## otherwise clean Si(001)-2×1, with one C atom just under the site, reaction SiH2* → SiH* + H* (decomposition of an adsorbed fragment; the group's H moves to a surface Si atom that is bonded to its site) bridging neighbouring atoms of two dimers in one row (Si and Si), 2.36 nm² cell
HSE06-D3(BJ)//r2SCAN+rVV10 results
remark: not checked against measurements; a state with two lone dangling bonds may have a lower, spin-polarized form
reaction energy: -0.07 eV

## RuTi (Pm-3m), W on Ti's site
RPBE on r2SCAN geometries results
remark: not checked against measurements
solution energy (against bulk W and bulk Ti): 1.71 eV